{"formula": "NbAlF5", "sg": "#71", "xc": "mBEEF", "remark": "doubtful: a missing or small moment may come from starting with too little spin, or none", "density of states N(E) averaged over approximately EF ± 0.2 eV [states/eV per atom]": 0.980}
{"formula": "WMoS3Se", "case": "nanosheet", "xc": "optB86b-vdW", "effective mass of electrons [m_0]": 0.42}